Compound  Space group  Theory  Remark  Energy of mixing from WMoN2 and WAlN2 in the Cm structure [meV/atom]
Al2MoN6W3  Cm, #8  PET-OMat-S (machine-learned potential)  doubtful: the cell and its end members may not have kept one structure  -37.16